Crystal, System, Functional, Remark, Result
α-cristobalite SiO2(101) with 4.9 single silanols per nm², "band of the skeletal bend at C bonded to three C and Ru (2 modes per cell) at the reacting site before the step O-Ru(EtCp)* + N2H4 → O-Ru(NHNH2)* + EtCpH (earlier: Ru(EtCp)(dmpd) binds at O-H and loses dmpd as Hdmpd; dmpd = 2,4-dimethylpentadienyl), 1.6 nm² cell", r2SCAN+rVV10, such values missed their lab check in r2SCAN+rVV10, harmonic wavenumber (intensity-weighted mean) 607 cm-1; harmonic wavenumber with D in place of H 536 cm-1
ferroelectric orthorhombic hafnium oxide, "tantalum–hydrogen defect pair (Ta_Hf–H_i), charge -3, C1 symmetry, local vibrational mode: the 2nd highest of 3", HSE06 at r2SCAN's lattice, -, harmonic wavenumber 1325 cm-1
Si(001)-2×1 with adsorbed H on all spectator sites, "band of the Si-Cl stretch of Cl bonded to Si (one mode per cell) at the reacting site before the step Cl* + H* → HCl(g) (with both atoms from the first of two neighbouring top atoms that aren't dimerised (SiH-Cl and GeH-H); each site atom also has an outer H), in-plane cell area of 2.4 nm²", PBEsol, -, harmonic wavenumber 521 cm-1
4H-silicon carbide, "boron–chlorine defect pair (B_C–Cl_C), 4H polytype, charge -1, C1 symmetry, local vibrational mode: the only one, mainly a stretch of Si-B", RPBE at r2SCAN's lattice, may lie within the host's longitudinal optical band, harmonic wavenumber 967 cm-1
wurtzite gallium nitride, "boron–beryllium defect pair (B_Ga–Be_i), charge +2, Cs symmetry, local vibrational mode: the 7th highest of 13, mostly of atoms other than the defect's B and Be, in a phonon gap", r2SCAN, "its lab check passed, but had no case like this", harmonic wavenumber 485 cm-1; harmonic wavenumber (¹⁰B in place of ¹¹B at the defect's B) 486 cm-1
β-Si3N4(0001) with 6.0 NH2/nm² and 6.0 NH/nm², "band of the rock of NH2 bonded to Si (mixed with the Si-N stretch of NH2 bonded to Si; one mode per cell) at the reacting site after the step N-MoCl4* + NH3 → N-MoCl3(NH2)* + HCl (earlier: MoCl5 binds at N-H and loses Cl as HCl; one surface proton had also moved), in-plane cell area of 1.5 nm²", PBEsol, such values missed their lab check in r2SCAN+rVV10; the product may have lower forms, harmonic wavenumber 879 cm-1
bare ruthenium (0001) substrate, "band of the bend of CH bonded to two C and Ru (mixed with the C-C stretch of CH bonded to two C and Ru; bend of CH bonded to two C and two Ru; the 3rd highest in wavenumber of 6 such; 2 modes per cell) at the reacting site before the step C5H5* → C5H4* + H* (earlier: Cp is adsorbed alone), in-plane cell area of 1.0 nm²", PBEsol, such values missed their lab check in r2SCAN+rVV10, harmonic wavenumber (intensity-weighted mean) 1015 cm-1
a-InGaZnO4 surface at a coverage of 6.9 OH/nm², "band of the O-H stretch of weakly hydrogen-bonded OH bonded to Ga and In (one mode per cell) at the reacting site after the step O-H* + SiH3(NiPr2) → O-SiH3* + HNiPr2, in-plane cell area of 1.2 nm²", r2SCAN+rVV10, "such values missed their lab check in r2SCAN+rVV10; one small patch, and a learned potential made the glass; the product may have lower forms", harmonic wavenumber 3673 cm-1; harmonic wavenumber with D in place of H 2674 cm-1